DFT results

## Sc5In3N8 (Cmmm)
HSE06 results
computed largest gap near E_F: 1.840 eV
computed occupied-unoccupied gap: 1.840 eV